Q: What does DFT-PBEsol give for a rhodium atom occupying a tungsten lattice site in monoclinic SrWO4 (C2/c) (1 in 4) (remark: doubtful: it relaxed to a cell whose proportions differ from the given one's by over 8%)?
A: The substitutional energy is 8.82 eV.